DFT results

We ran r2SCAN+rVV10 on tetragonal Sn2Rh3TiZr2Li3Ge in P4/nmm, tetragonal and found that its heat of formation is -0.53 eV/atom.
We ran the bands' velocities (r2SCAN, with PBEsol's spin-orbit correction) on rhombohedral Zr2HfB6 in R-3m, rhombohedral (spin-orbit: if heavy) and found that its Drude plasma energy at the r2SCAN level, with any correction for the spin-orbit interaction is 4.52 eV.
When hexagonal TaMg2N2 in P6_3/mmc, hexagonal is calculated with r2SCAN+rVV10, the crystal density is 6.88 g/cm3, the energy relative to the most stable decomposition products is 99 meV/atom, the cohesive energy Ec is 5.36 eV/atom and the N(EF) is 0.26 per eV per atom.
We ran r2SCAN on LiW3O8 in P-1 and found that its heat of formation is -2.19 eV/atom.